Simulation summary

| formula | space group | system | method | result |
|---|---|---|---|---|
| HP3-SiS2(110) surface | - | 7.6 Å slab | TPSS | electron affinity 4.34 eV |
| RbBr | P4/mmm | +1% biaxial strain in the (001) plane | LDA | lattice constant a 4.007 Å; lattice constant c 3.954 Å |